Simulation summary

When gaseous Rh(O)H⁺ (quartet, cation of: hydridooxorhodium) is calculated with PBE0-D3(BJ)//ωB97X-D3(BJ) (remark: the doublet is spin-contaminated, so the true gap may differ much), the doublet–quartet electronic energy gap (ED − EQ) is 0.33 eV.